Calculated properties

| Compound | Symmetry | Theory | net magnetization [μB per atom] |
|---|---|---|---|
| YOs2B2 | Fddd | r²SCAN | 0.00 |
| Rb6OSe2 | P-3 | HSE06+D3 | 0.00 |
| Li<sub>2</sub>Ti<sub>3</sub>S<sub>6</sub> | R-3, No. 148 | r2SCAN+rVV10 | 0.00 |
| VFeCo | I4mm, No. 107 | r²SCAN | 0.97 |
| PbPtTe | P2<sub>1</sub>3, No. 198 | r²SCAN | 0.00 |
| BaMnSbF | P4/nmm | r²SCAN | 0.00 |
| ordered NaMg<sub>0.5</sub>Zn<sub>0.5</sub>P | Ibam, No. 72 | r2SCAN+rVV10 | 0.00 |
| Cs4(N3)3I | Im-3 | GGA-PBEsol | 0.00 |